FeAl6 (Cmcm), Al-site As (AsAl) (site 3 of 3), 1 out of 24 | LDA | electronic DOS in a window of about ±0.4 eV centered on the Fermi energy 0.393 states/eV per atom